Computed values

Q: What does r²SCAN+rVV10 give for the reaction F* + MoOCl4 → MoOFCl4* (bound by one of its O in the place of that F) on amorphous Al₂O₃ surface with 7.2 F atoms per nm² (in-plane cell area 1.11 nm²) (remark: one patch of a glass that a learned potential made; the slab has a lower form)?
A: The Mo-F distance at the transition state (a bond that the reaction forms) is 2.04 Å, the O-Al distance at the transition state (a bond that the reaction forms) is 1.83 Å, the F-Al distance at the transition state (a bond that the reaction breaks) is 2.43 Å and the lower bound on the transition state's imaginary frequency is 117 cm-1.

Q: What does r²SCAN+rVV10 give for the reaction MoOF4 → MoOF3* + F* on clean W(110) surface (in-plane cell area 1.13 nm²) (remark: other bonds change too)?
A: The Mo-F distance at the transition state (a bond that the reaction breaks) is 2.06 Å and the lower bound on the transition state's imaginary frequency is 65 cm-1.

Q: What does r²SCAN+rVV10 give for the reaction MoOF4 → MoOF3* + F* on bare TiN(100) (1.16 nm² cell)?
A: The Mo-F distance at the transition state (a bond that the reaction breaks) is 2.92 Å, the lower bound on the transition state's imaginary frequency is 144 cm-1 and the zero-point correction to the transition-state energy (relative to the separated reactants) is -0.01 eV.

Task: estimate the r²SCAN+rVV10 result for the reaction MoF6 → MoF5* + F* on bare Co(0001) (0.84 nm² cell).
Answer: Mo-F distance at the transition state (a bond that the reaction breaks) 2.58 Å, lower bound on the transition state's imaginary frequency 81 cm-1 and zero-point correction to the transition-state energy (relative to the separated reactants) -0.04 eV

Task: estimate the r²SCAN+rVV10 result for the etch step *MoO + *F → MoOF(g) (the Mo is an adatom, and takes F from the terrace) on Mo(110) with its terrace covered by 0.9 F per nm² (1.12 nm² slab cell).
Answer: Mo-F distance at the transition state (a bond that the reaction forms) 2.49 Å, Mo-F distance at the transition state (a bond that the reaction breaks, shorter of two) 2.40 Å, Mo-F distance at the transition state (a bond that the reaction breaks, longer of two) 4.35 Å and lower bound on the transition state's imaginary frequency 136 cm-1

Task: estimate the r²SCAN+rVV10 result for the reaction Mo(CO)6 → Mo(CO)5* + CO on amorphous SiO₂ surface with 4.1 F atoms per nm² (in-plane cell area 1.45 nm²) (remark: one patch of a glass that a learned potential made; the saddle may be that of another motion; the slab has a lower form).
Answer: Mo-F distance at the transition state (a bond that the reaction forms) 2.81 Å, Mo-C distance at the transition state (a bond that the reaction breaks) 3.42 Å, lower bound on the transition state's imaginary frequency 50 cm-1 and zero-point correction to the transition-state energy (relative to the separated reactants) -0.04 eV

Task: estimate the r²SCAN+rVV10 result for the reaction MoF6 → MoF5* + F* on clean Ru(0001) surface (in-plane cell area 1.01 nm²).
Answer: Mo-F distance at the transition state (a bond that the reaction breaks) 2.20 Å, lower bound on the transition state's imaginary frequency 60 cm-1 and zero-point correction to the transition-state energy (relative to the separated reactants) -0.02 eV